First-principles data

PBE run on Li3Al2 in R-3m, Fe substituting for Al, under +1% of biaxial strain in the (0001) plane ({111} on the underlying cubic axes), 1 in 14 finished: electronic density of states near the Fermi level (within about 0.4 eV) = 0.305 states/eV per atom, spin polarization near E_F = -20.02 %, net μ_spin per cell = 2.482 μB, largest local magnetic moment (spin contribution) = 2.345 μB
LDA run on (100) MoAs2 surface in #12, 7.9 Å film finished: electronic density of states near the Fermi level (within about 0.2 eV) = 0.666 states/eV per atom